Crystal & Space group & System & Method & Remark & Result \\
\hline
the third transition state in the aqueous cleavage of the Si-Sn bond of SiF3-SnH3 (a cluster model of SiGeSn) by OH⁻ & - & 3 further explicit waters, etchant at 1 mol/L, associative path; at this point: Si-O forms & ωB97M-V/SMD//B3LYP-D4 & - & intrinsic atomic orbital charge on the central Si 2.11 e; intrinsic atomic orbital charge on the leaving Sn -0.18 e; Si-O Wiberg bond order (forming bond) 0.04 \\
interstitial C at the asymmetric 22° grain boundary (10 -9 -1 7)/(5 -11 6 7) in hcp Ru & - & site ranked 31 of 101 from the most stable by a learned potential, 0.84 solute atoms per nm² & r²SCAN + Landauer transport & this method missed its lab check on pure metals' clean boundaries; the solute changed the boundary's structure & specific resistance added to the clean boundary's -0.015 fΩ m²; specific resistance 0.648 fΩ m²; mean electron reflection probability (incident from the (10 -9 -1 7) grain) 50.1 %; mean electron reflection probability (incident from the (5 -11 6 7) grain) 51.3 %; Landauer conductance per area 0.7831 ×10¹⁵ S/m² \\
the reaction Si3H8* → SiH3SiHSiH3* + H* on Co/Si-terminated CoSi(100) & - & - & optB88-vdW//rev-vdW-DF2 & the same calculation in rev-vdW-DF2 missed its lab check; an adsorbate has partly split; it probably has a faster way to split; no saddle was found on the path & energy of the proposed path's top above the adsorbed reactant 0.31 eV \\
indium zinc oxide (amorphous, 1 In per 2 Zn) & - & Zn atom (bonded to 4 O; 4.00 Å from the defect) at an O vacancy (charge +2; the missing O was bonded to 3 In and 1 Zn; nearest metals In at 2.3 Å, Zn at 2.5 Å, In at 2.7 Å, In at 3.2 Å and In at 3.3 Å) & LAK on r²SCAN geometries & such values missed their lab check; a learned potential made the glass; the sign means little, as η is near 1 & quadrupole coupling C_Q of ⁶⁷Zn 18.1 MHz \\
XeF2 adsorbed on hydroxylated anatase TiO2(001), with 4.7 terminal OH per nm² & - & coverage 0.78 per nm², reacted: split into Xe (unbound) and 2 × F (on Ti), 2 Xe-F bonds opened & RPBE-D3//r²SCAN+rVV10 & not checked against measurements; the real surface's reconstruction is left out; other products may be lower & reactive adsorption energy from the gas (negative if exothermic) -1.67 eV \\
copper dialuminide & I4/mcm, tetragonal & Ni incorporated on the Cu sublattice & r²SCAN & not checked against measurements & solution energy (against bulk Ni and bulk Cu) -0.92 eV \\
gas-phase reaction CuBr2 → CuBr + Br & - & - & a collision-limit estimate on ωB97M(2)//PBE0-D3(BJ) & not checked against measurements & log10 of an upper bound on the high-pressure rate constant in s⁻¹ (200 °C) -5.5; log10 of an upper bound on the high-pressure rate constant in s⁻¹ (300 °C) -1.7; log10 of an upper bound on the high-pressure rate constant in s⁻¹ (400 °C) 0.9 \\
bare W(110) & - & MoOCl4 adsorbed on a full inhibitor layer of butanethiol (bound by BuSH → C4H9* + S* + ½ H2; 2.7 per nm²), 1.48 nm² cell, gas at 10 Pa & transition-state theory on optB88-vdW//r²SCAN+rVV10 & not checked against measurements; the inhibitors move aside, over an unknown barrier; with estimated vibrations & log10 of the equilibrium fractional coverage by the intact molecule, ignoring reactions (400 °C) 0.0 \\
porous organosilicate glass (SiCOH) with two methyl groups to three Si (modelled as Si27C18O45H54) & - & reaction Si-CH3 + H2 → Si-H + CH4 of one molecule with one Si-CH3 bond, at one 1.84 Å bond picked for a low transition state, with the attacked Si bonded to 3 O and 1 C, and the leaving C to 3 H and 1 Si at angles of 110°, 111° and 111° to the bond, with the molecule beside it, before it reacts & r²SCAN+rVV10 & the glass is a bond-switching model & Bader charge of the attacked Si 3.15 e; Bader charge of the leaving C -0.76 e; Bader charge of the molecule's attacking H 0.00 e; Bader charge of the transferred H 0.00 e \\
MoO$_{2}$F$_{2}$/H$_{2}$ process for Mo, MoO$_{2}$F$_{2}$(g) + 3 H$_{2}$(g) → Mo(s) + 2 H$_{2}$O(g) + 2 HF(g) & - & - & rev-vdW-DF2 & this method missed its lab check, putting depositions too far uphill & electronic reaction energy 0.43 eV; reaction free energy with each gas at 1 bar (200 °C) 0.76 eV; reaction free energy with each gas at 1 bar (300 °C) 0.73 eV; reaction free energy with each gas at 1 bar (400 °C) 0.70 eV \\
clean TiSi$_{2}$(001) with the C54 structure & - & reaction [CH3O]* + Hf(NMe2)4 → NMe2* + [CH3O]Hf(NMe2)3 (Hf(NMe2)4 = tetrakis(dimethylamido)hafnium) at a full inhibitor layer of trimethoxy(propyl)silane (bound by Si(nPr)(OMe)3 → SiC5H13O2* + CH3O*; 1.3 per nm²), 1.57 nm² cell, gas at 10 Pa & transition-state theory on optB88-vdW//r²SCAN+rVV10 & not checked against measurements; a higher saddle may lie on the way; an unconfirmed saddle; the separated products may be too high; the slab has a lower form; with estimated vibrations & log10 of the net rate per site in s⁻¹, ignoring competing reactions (150 °C) -9.8; log10 of the net rate per site in s⁻¹, ignoring competing reactions (250 °C) -9.3; log10 of the net rate per site in s⁻¹, ignoring competing reactions (350 °C) -8.9 \\
reaction HfH$_{2}$Cl(g) + e⁻ → HfHCl⁺(g) + H(g) + 2e⁻ & - & - & CCSD(T)//ωB97X-D3(BJ) & not checked against measurements & thermochemical threshold energy at 0 K 10.36 eV \\
Ta_4 on clean Ti-terminated TiN(111) & - & unreacted with the surface & PBEsol & the same calculation in r2SCAN+rVV10 missed its lab check; includes a change of the slab's own moment; the slab's magnetism may be an artefact & energy of the heaped or upright form less the flat-lying form 1.77 eV \\
a vacancy of O at the 180° domain wall on (100) in polar orthorhombic (Pca21) Hf0.5Zr0.5O2 & - & with the tetragonal pattern reversed and the polar layers in register, cations ordered in planes that alternate along c, charge 0, defect at (0.25, 0.75, 0.25) of the non-polar parent's cell, 3-fold O site, one defect per 51 Å² of wall & r²SCAN on r²SCAN+rVV10 geometries & not checked against measurements; the two domains differ here, though by symmetry they shouldn't; the wall doesn't stay at some places; the wall slides freely from some places & binding energy to the wall (positive if they attract) 0.291 eV \\
hydroxylated α-Al2O3(0001), with 15.3 bridging OH per nm² & - & band of the skeletal bend at Al bonded to six O (mixed with the Hf-O stretch of O bonded to two Al and Hf; Al-O stretch of O bonded to two Al and Hf; one mode per cell) at the reacting site after the step O-H* + HfCl4 → O-HfCl3* + HCl, 1.4 nm² cell & r²SCAN+rVV10 & the product may have lower forms & share of the named motion in the band 32 % \\
amorphous Si3N4 & - & reaction Si-N + HF → Si-F + H-N of one molecule with one Si-N bond, at the bond with the lowest transition state found & r²SCAN+rVV10 & barely checked against measurements; a learned potential made the glass; probably about 0.2 eV too low, to judge by coupled cluster on molecules; the molecule may have easier ways to react; the attacked bond doesn't fully break & activation barrier (from the molecule's lowest state beside the bond) 0.30 eV \\